Q: What does RPBE//r2SCAN+rVV10 give for the reaction Ta-O-H* + Hf(NMe2)4 → Ta-O-Hf(NMe2)3* + HNMe2 (next cycle's ligand exchange; following O-H* + TaCl5 → O-TaCl4* + HCl and then O-TaCl4* + H2O → O-TaCl3(OH)* + HCl and then O-TaCl3(OH)* + H2O → O-TaCl2(OH)2* + HCl and then O-TaCl2(OH)2* + H2O → O-TaCl(OH)3* + HCl and then O-TaCl(OH)3* + H2O → O-Ta(OH)4* + HCl; the grafted Ta is bonded to one O and one OH of the surface) on SiO2(101) surface (α-cristobalite) bearing 4.9 OH/nm² as single silanols (1.63 nm² cell) (remark: r2SCAN+rVV10 missed its lab check on barriers; no saddle was found)?
A: The E_a,overall incl. desorption (largest energy increase from any state to a later one) is 0.00 eV.

Task: estimate the LAK on r2SCAN geometries result for an O atom (neighbours Ga at 1.85 Å (which has 3 O), Ga at 1.91 Å (5 O), Zn at 1.95 Å (4 O); 2.86 Å from the defect) at an O vacancy (charge +1; the missing O was bonded to 3 Ga; nearest metals Ga at 1.7 Å, Ga at 1.8 Å, Ga at 2.3 Å, Ga at 3.4 Å and Ga at 3.4 Å) in a-GaZnO (Ga:Zn = 5:1) (remark: not checked against measurements; a learned potential made the glass; this form is never the stable one in HSE06).
Answer: A_iso(¹⁷O) -61.9 MHz, principal value of A(¹⁷O) with the smallest magnitude -48.3 MHz, ¹⁷O hyperfine coupling A_yy (intermediate-magnitude principal value) -48.6 MHz and largest-magnitude ¹⁷O A-tensor principal component -88.9 MHz

Q: What does HSE06-D3(BJ)//r2SCAN+rVV10 give for the reaction MoOF3* + H2 → MoHF3(OH)* on amorphous TiO2 (4.1 OH per nm²) that has undergone O-H* + MoOF4 → O-MoOF3* + HF (1.46 nm² cell) (remark: not checked against measurements; one patch of a glass that a learned potential made; the reference surface relaxed to a lower form)?
A: The ΔE‡ (from the adsorbed state) is 1.79 eV, the transition-state level, with the zero of energy at the separated reactants is 1.64 eV and the adsorbed-product state energy with respect to the isolated reactants is 0.82 eV.

Q: What does r2SCAN + T-matrix and Boltzmann transport give for a Ni-for-Ga substitution in wurtzite GaN [P63mc] (neutral, 3 unpaired electrons, 1e20 defects/cm³, averaged over directions) (remark: this method missed its lab check; leaves out scattering by the defect's spin or reorientation)?
A: The relative reduction in κ_ph (300 K) is 9.0 % and the thermal resistivity increment ΔW (300 K) is 0.41 m K/kW.